r2SCAN run on amorphous form of InGaZnO4, O atom (bonded to 2 Ga and 1 Zn; 2.70 Å from the defect) at an O vacancy holding two H (charge 0; as two H on metals; the missing O was bonded to 2 In and 1 Ga; nearest metals In at 2.0 Å, Ga at 2.0 Å, In at 2.9 Å, Ga at 3.6 Å and Ga at 3.9 Å) (remark: not checked against measurements; a learned potential made the glass; includes a lasting rearrangement of the glass; with the core hole its sign may differ) finished: initial-state O 1s binding-energy shift (relative to its element's mean in the defect-free film) = -0.21 eV, initial-state O 1s binding-energy shift (relative to the same atom without the defect) = 0.02 eV
r2SCAN run on indium gallium oxide (amorphous, 3 In per 1 Ga), O atom (bonded to 4 In; to 5 In without the defect; 2.78 Å from the defect) at an O vacancy (charge +2; the missing O was bonded to 3 In; nearest metals In at 2.3 Å, In at 2.4 Å, In at 2.5 Å, In at 2.8 Å and Ga at 3.7 Å) (remark: not checked against measurements; a learned potential made the glass; without the cell's charged background, about 0.2 eV higher per unit of positive charge; with the core hole its sign may differ) finished: initial-state O 1s binding-energy shift (relative to its element's mean in the defect-free film) = 0.36 eV, initial-state O 1s binding-energy shift (relative to the same atom without the defect) = 0.64 eV
r2SCAN run on amorphous In-Ga-Zn oxide (In:Ga:Zn = 2:1:1), O atom (bonded to 1 In, 1 Ga and 2 Zn; to 1 In, 1 Ga and 1 Zn without the defect; 3.39 Å from the defect) at interstitial H (charge -1; as a hydroxyl; nearest metals Ga at 2.3 Å, Zn at 2.5 Å, In at 2.7 Å, In at 2.8 Å and Zn at 2.8 Å) (remark: not checked against measurements; a learned potential made the glass; it may ionize in a larger cell; metals trap two of the electrons, and in HSE06 such forms are almost never as stable as charge +1; includes a lasting rearrangement of the glass; without the cell's charged background, about 0.2 eV higher per unit of positive charge; with the core hole its sign may differ) finished: initial-state O 1s binding-energy shift (relative to its element's mean in the defect-free film) = 0.05 eV, initial-state O 1s binding-energy shift (relative to the same atom without the defect) = 0.43 eV
r2SCAN run on amorphous In-Ga-Zn-O (In:Ga:Zn = 4:2:3), O atom (bonded to 2 In and 2 Ga; to 1 In and 2 Ga without the defect; 3.98 Å from the defect) at interstitial H (charge -1; as a hydroxyl; nearest metals In at 2.4 Å, In at 2.5 Å, Ga at 2.9 Å, Ga at 2.9 Å and In at 3.1 Å) (remark: not checked against measurements; a learned potential made the glass; it may ionize in a larger cell; metals trap two of the electrons, and in HSE06 such forms are almost never as stable as charge +1; includes a lasting rearrangement of the glass; without the cell's charged background, about 0.2 eV higher per unit of positive charge; with the core hole its sign may differ) finished: initial-state O 1s binding-energy shift (relative to its element's mean in the defect-free film) = 0.20 eV, initial-state O 1s binding-energy shift (relative to the same atom without the defect) = 0.59 eV
r2SCAN run on amorphous In-Zn oxide (In:Zn = 1:1), O atom (bonded to 3 In; to 4 In without the defect; 3.57 Å from the defect) at interstitial H (charge +1; as a hydroxyl; nearest metals In at 2.6 Å, In at 2.6 Å, In at 2.7 Å, In at 2.8 Å and In at 2.8 Å) (remark: not checked against measurements; a learned potential made the glass; includes a lasting rearrangement of the glass; without the cell's charged background, about 0.2 eV higher per unit of positive charge; with the core hole its sign may differ) finished: initial-state O 1s binding-energy shift (relative to its element's mean in the defect-free film) = -0.06 eV, initial-state O 1s binding-energy shift (relative to the same atom without the defect) = -0.32 eV